When Al5P4As (I-4) (-3% biaxial strain in the (001) plane, other dimensions held) is calculated with DFT (PBEsol), the hole effective mass mh* harmonically averaged over directions is 0.340 m_e, the energy difference ΔE with respect to the unstrained lattice is 23.77 meV atom⁻¹ and the direction-averaged in-plane stress σip (positive for tension) is -6.369 GPa.